crystal	case	theory	remark	core-level Hf 4f7/2 binding energy (from the vacuum level of the adsorbate-free surface, calibrated to one measured line) [eV]
hydroxylated monoclinic HfO2(001), with 7.6 bridging OH per nm²	Hf atom (in C9H24HfN3; bonded to 3 N, and to 3 O of the surface) of the adsorbed product of the step O-H* + Hf(NEtMe)4 → O-Hf(NEtMe)3* + HNEtMe, coverage 0.95 per nm²	HSE06 ΔSCF on r2SCAN+rVV10 geometries	its lab check passed, but had no case like this; its calibration, in a metal, may not carry over; the product may have lower forms; less sure for a transition metal in a compound	20.64